First-principles data

r2SCAN+rVV10 run on OH-terminated amorphous InGaZnO₄ (6.9 OH nm⁻²), N atom (in C4H12HfN2; bonded to 2 C and Hf, and to Ga of the surface) of the adsorbed product of the step O-H* + O-Hf(NMe2)3* → (O)2Hf(NMe2)2* + HNMe2 (earlier: Hf(NMe2)4 binds at O-H and loses NMe2 as HNMe2), surface coverage 0.86 nm⁻² (remark: one small patch, and a learned potential made the glass; the surface is metastable, as it has a lower form; the product may have lower forms) finished: shortest N–C bond = 1.47 Å, longest N–C bond length = 1.48 Å, N-Hf bond distance = 2.75 Å, d(N–Ga_surf) = 1.91 Å, height along the surface normal, measured from the adsorbate-free slab's topmost heavy atom = 0.1 Å